{"formula": "Hf2TiNiIr2Al3", "sg": "Amm2", "xc": "DFT-r2SCAN", "hafnium 5d occupation number per atom": 3.1, "hafnium 5d band centre (filled states only, Fermi level at zero) [eV]": -2.93, "titanium 3d occupation number per atom": 2.8, "titanium 3d band centre (filled states only, Fermi level at zero) [eV]": -2.19, "nickel 3d occupation number per atom": 8.9, "nickel 3d band centre (filled states only, Fermi level at zero) [eV]": -2.29}
{"formula": "Zn3TeO6", "sg": "C2/c", "xc": "DFT-r2SCAN", "zinc 3d occupation number per atom": 9.9, "occupied Zn 3d band centre relative to the VBM [eV]": -4.29, "tellurium 5s occupation number per atom": 0.7, "occupied Te 5s band centre relative to the VBM [eV]": -9.93, "tellurium 5p occupation number per atom": 1.2, "occupied Te 5p band centre relative to the VBM [eV]": -5.71}
{"formula": "ordered Zr0.75Ti0.25Zn", "sg": "P4/mmm", "xc": "DFT-r2SCAN", "zirconium 4d occupation number per atom": 3.5, "zirconium 4d band centre (filled states only, Fermi level at zero) [eV]": -1.71, "titanium 3d occupation number per atom": 3.2, "titanium 3d band centre (filled states only, Fermi level at zero) [eV]": -1.41, "zinc 3d occupation number per atom": 9.9, "zinc 3d band centre (filled states only, Fermi level at zero) [eV]": -7.30}
{"formula": "AgPdPtF6", "sg": "P42nm", "xc": "DFT-r2SCAN", "fluorine 2p occupation number per atom": 5.6, "occupied F 2p band centre relative to the VBM [eV]": -5.88}
{"formula": "C20H14N6PdS4", "sg": "P-1", "xc": "r2SCAN+rVV10", "hydrogen 1s occupation number per atom": 0.6, "occupied H 1s band centre relative to the VBM [eV]": -7.12, "sulfur 3p occupation number per atom": 4.2, "occupied S 3p band centre relative to the VBM [eV]": -3.34}
{"formula": "orthorhombic OsB2", "sg": "Pmmn", "xc": "DFT-r2SCAN", "osmium 5d occupation number per atom": 6.7, "osmium 5d band centre (filled states only, Fermi level at zero) [eV]": -4.70, "boron 2p occupation number per atom": 2.4, "boron 2p band centre (filled states only, Fermi level at zero) [eV]": -6.25}
{"formula": "ZrNi6Ge6", "sg": "P6/mmm", "xc": "DFT-r2SCAN", "zirconium 4d occupation number per atom": 3.3, "zirconium 4d band centre (filled states only, Fermi level at zero) [eV]": -2.88, "nickel 3d occupation number per atom": 8.9, "nickel 3d band centre (filled states only, Fermi level at zero) [eV]": -2.32, "germanium 4s occupation number per atom": 1.4, "germanium 4s band centre (filled states only, Fermi level at zero) [eV]": -9.41}
{"formula": "Ti4InC3", "sg": "P63/mmc", "xc": "DFT-r2SCAN", "carbon 2p occupation number per atom": 3.4, "carbon 2p band centre (filled states only, Fermi level at zero) [eV]": -3.35}
{"formula": "Mg6ZnIn2", "sg": "P42/mnm", "xc": "DFT-r2SCAN", "zinc 3d occupation number per atom": 10, "zinc 3d band centre (filled states only, Fermi level at zero) [eV]": -7.53, "indium 5s occupation number per atom": 1.7, "indium 5s band centre (filled states only, Fermi level at zero) [eV]": -5.85, "indium 5p occupation number per atom": 3.7, "indium 5p band centre (filled states only, Fermi level at zero) [eV]": -2.77}
{"formula": "SrCaPtAu", "sg": "Amm2", "xc": "DFT-r2SCAN", "platinum 5d occupation number per atom": 9.5, "platinum 5d band centre (filled states only, Fermi level at zero) [eV]": -2.53, "gold 5d occupation number per atom": 9.8, "gold 5d band centre (filled states only, Fermi level at zero) [eV]": -4.93}
{"formula": "RuSeS", "sg": "Pmn21", "xc": "DFT-r2SCAN", "ruthenium 4d occupation number per atom": 7.1, "occupied Ru 4d band centre relative to the VBM [eV]": -2.18, "selenium 4p occupation number per atom": 4.1, "occupied Se 4p band centre relative to the VBM [eV]": -4.30, "sulfur 3p occupation number per atom": 4.3, "occupied S 3p band centre relative to the VBM [eV]": -4.54}
{"formula": "Y6Ga2Al", "sg": "Immm", "xc": "DFT-r2SCAN", "yttrium 4d occupation number per atom": 1.9, "yttrium 4d band centre (filled states only, Fermi level at zero) [eV]": -1.29, "gallium 4s occupation number per atom": 1.1, "gallium 4s band centre (filled states only, Fermi level at zero) [eV]": -6.27, "gallium 4p occupation number per atom": 2.6, "gallium 4p band centre (filled states only, Fermi level at zero) [eV]": -1.66}